Simulation summary

Be6NiZn in R-3m, (11-20) surface, 5.5 Å film by DFT-PBEsol → surface energy 1.9 J/m^2
BaAg10Zn2 in P-1, neutral Ag vacancy (site 6 of 6), 26-atom cell by DFT (LDA) → DOS near E$_{F}$ (about ±0.4 eV) 0.328 states/eV per atom
BaSrTi2O6 in R3m by hybrid DFT (HSE06) (remark: doubtful: two programs disagree under PBEsol) → Hill-averaged shear modulus G$_{H}$ 57.01 GPa, Hill Young's modulus E$_{H}$ 148.5 GPa, Voigt-Reuss-Hill Poisson ratio ν$_{VRH}$ 0.302, isotropic aggregate V$_{P}$ 6.000 km/s, S-wave velocity of the polycrystalline material 3.195 km/s, elastic Debye temperature θ$_{D}$ 459.3 K
CaCuO$_{2}$ in Cmmm, no. 65 by DFT (r2SCAN) → lattice parameter a 6.711 Å, lattice constant b 9.234 Å, c-axis lattice parameter 3.101 Å
SrAsH(110) surface in P2$_{1}$/m, no. 11, 6.3-Å-thick slab by DFT-PBEsol → CBM depth below vacuum 2.7 eV
Zr4PtCu in P4/mmm by hybrid DFT (HSE06) → DOS near E$_{F}$ (about ±0.2 eV) 0.497 states/eV per atom
Ga$_{5}$AlAs$_{2}$Sb$_{4}$ in Cm, no. 8, V$_{\mathrm{Ga}}^{×}$ defect (site 5 of 5), 36-atom cell, chemical potentials of the pure elements by r2SCAN+D4 (remark: doubtful) → energy of formation 2.1 eV
Ti$_{2}$TaGe$_{2}$ in P4/mbm, no. 127 by r2SCAN+D3(BJ)-ATM → cell volume per atom 16 A^3/atom
ScPd$_{5}$S in P4/mmm, no. 123, S$_{\mathrm{i}}^{×}$ defect, supercell size: 28 atoms by hybrid DFT (HSE06) → DOS near E$_{F}$ (about ±0.4 eV) 0.299 states/eV per atom
scheelite-type strontium molybdate in I4$_{1}$/a, no. 88, Er$_{\mathrm{Mo}}$ defect, 1 in every 4 substituted by DFT-PBEsol → c-axis lattice parameter 11.75 Å, doped-site bond distance d$_{avg}$, averaged over the 4 nearest neighbours 2.030 Å, volume change per atom 1.643 %
Ga$_{2}$Al$_{2}$NP$_{3}$ in R3m, no. 160 by HISS → computed direct band gap 1.230 eV, hole effective mass (harmonic mean over directions) 0.312 mₑ
WMo$_{3}$S$_{4}$Se$_{4}$ in Imm2, no. 44, As$_{\mathrm{S}}$ defect (next to 2 Mo and 1 W), 25% As doping by GFN1-xTB (tight binding) (remark: doubtful: it relaxed to a cell whose proportions differ from the given one's by over 8%) → computed largest gap near E$_{F}$ 0.439 eV, computed electronic gap between occupied and empty levels 0.000 eV
ordered ZnS$_{0.625}$Se$_{0.375}$ in Pmm2, no. 25, Br$_{\mathrm{Se}}$ defect (site 2 of 2), 1 in every 6 substituted by vdW-DF-cx (remark: doubtful: it includes the strain energy of another functional's geometry) → energy of substitution 1.3 eV
Au$_{2}$Ag in I4/mmm, no. 139, Pt$_{\mathrm{Ag}}$ defect, 1 in every 9 substituted by r2SCAN+SOC (remark: doubtful: it includes the strain energy of another functional's geometry) → energy of substitution 0.1 eV
PtNiS$_{4}$ in P2/m, no. 10 by rev-vdW-DF2 → formation enthalpy -0.4 eV per atom
Y$_{3}$RhPd$_{2}$Sn$_{3}$ in P31m, no. 157, Ge$_{\mathrm{Sn}}$ defect, 1 in every 9 substituted by DFT-PBEsol → energy of substitution 0.1 eV
In2HfSiO7 in Cm, (010) surface, 8.8 Å film by hybrid DFT (HSE06) → average nearest-neighbor distance 1.832 Å, extent of the slab's atomic coordinates along the surface normal 8.085 Å, closest atom–atom distance 1.617 Å
BaAu$_{2}$Ga$_{2}$ in I4/mmm, no. 139, Ga$_{\mathrm{Au}}^{×}$ defect, 25-atom cell, chemical potentials of the pure elements by r2SCAN+SOC (remark: doubtful: it includes the strain energy of another functional's geometry) → energy of formation 0.1 eV
YCu4As2 in P42/mnm, (001) surface, 9.7 Å film by DFT (r2SCAN) → average nearest-neighbor distance 2.479 Å, extent of the slab's atomic coordinates along the surface normal 8.228 Å, closest atom–atom distance 2.391 Å
barium aluminum tantalate (Ba$_{2}$AlTaO$_{6}$) in Fm$\bar{3}$m, no. 225, W$_{\mathrm{Ta}}$ defect, 1 in every 4 substituted by optB88-vdW → net μ$_{spin}$ per cell 1 μ_B, highest spin moment of any atom 0.627 μ_B
ZnInGaSe$_{3}$Te in P1, no. 1, Te$_{\mathrm{Se}}^{×}$ defect (site 3 of 3), supercell size: 35 atoms by evGW0@PBEsol → computed largest gap near E$_{F}$ 1.869 eV, computed electronic gap between occupied and empty levels 1.869 eV
lithium monophosphide (LiP) in P2$_{1}$/c, no. 14, (010) face, 12.3-Å-thick slab by r2SCAN+rVV10 → electron work function 4.4 eV
LiTiCo$_{4}$Si$_{2}$ in P4/mmm, no. 123 by DFT-PBEsol → mass density 6.765 g/cc, average nearest-neighbor distance 2.394 Å, average distance from Ti to its 8 nearest neighbors 2.411 Å, average distance from Li to its 8 nearest neighbors 2.389 Å
Mg$_{3}$Si$_{2}$ in P4/mbm, no. 127, Ge$_{\mathrm{Si}}$ defect, 1 in every 16 substituted by optPBE-vdW → DOS near E$_{F}$ (about ±0.4 eV) 0.291 states/eV per atom
InAl$_{7}$P$_{2}$As$_{6}$ in R3m, no. 160, Si$_{\mathrm{P}}$ defect (next to 3 Al and 1 In), 1 in every 6 substituted by hybrid DFT (HSE06) → computed largest gap near E$_{F}$ 1.875 eV, computed electronic gap between occupied and empty levels 0.000 eV
Mg$_{4}$AlSn in P4/mmm, no. 123 by PET-MAD-S 1.6 (machine-learned potential) → elastic stiffness c44 31.13 GPa, Voigt-Reuss-Hill Poisson ratio ν$_{VRH}$ 0.244, isotropic aggregate V$_{P}$ 5.367 km/s, S-wave velocity of the polycrystalline material 3.124 km/s, elastic Debye temperature θ$_{D}$ 352.6 K
HfRhPtIn in I-4m2 by MACE-MPA-0 (machine-learned potential) (remark: without LO-TO splitting) → maximum zone-center phonon frequency (no LO-TO splitting) 171 cm⁻¹
MgCdSTe in P3m1, no. 156, Sb$_{\mathrm{Te}}$ defect (site 1 of 3), 1 in every 12 substituted by Hartree-Fock (remark: doubtful: a missing or small moment may come from starting with too little spin, or none) → net μ$_{spin}$ per cell 0.000 μ_B, highest spin moment of any atom 0.000 μ_B
CoAgCu$_{4}$(110) surface in P4mm, no. 99, 3.7-Å-thick slab by hybrid DFT (HSE06) (remark: doubtful) → spin polarization ratio near the Fermi energy -2.54 %
In$_{4}$Ga$_{3}$AlAs$_{8}$ in Pm, no. 6, In$_{\mathrm{Ga}}^{×}$ defect (site 1 of 3), supercell size: 32 atoms by DFT-PBEsol → computed electronic gap between occupied and empty levels 0.018 eV
CuIn in C2/m, Pb substituting for In (next to 6 Cu and 6 In), 1 in 15 by SCAN+rVV10 (remark: doubtful: it includes the strain energy of another functional's geometry) → energy of substitution 0.9 eV
CuZn3Ga in Cmcm, (100) surface, 8.6 Å film by DFT-PBEsol → surface energy 0.9 J/m^2